First-principles data

crystal & space group & case & functional & remark & result \\
\hline
monoclinic gallium oxide & - & iron-on-gallium substitution, at the 4i position with 6 O nearest neighbours at 2.00 Å on average & r²SCAN & - & shortest Fe–O bond length, q = +2 1.82 Å; displacement of Fe from the lattice site in charge state +2 0.02 Å; shortest Fe–O bond length, q = 0 1.95 Å; displacement of Fe from the lattice site in charge state 0 0.05 Å; shortest Fe–O bond length, q = -1 1.98 Å; displacement of Fe from the lattice site in charge state -1 0.03 Å \\
magnesium oxide (MgO) & - & iron-on-magnesium substitution & DD-RSH-CAM & - & shortest Fe–O bond length, q = -1 2.22 Å; displacement of Fe from the lattice site in charge state -1 0.00 Å \\
indium gallium zinc oxide (ZnInGaO$_{4}$) & R3m & iron-on-zinc substitution & r²SCAN & this charge state isn't settled & shortest Fe–O bond length, q = +2 1.81 Å; displacement of Fe from the lattice site in charge state +2 0.18 Å; shortest Fe–O bond length, q = +1 1.92 Å; displacement of Fe from the lattice site in charge state +1 0.05 Å \\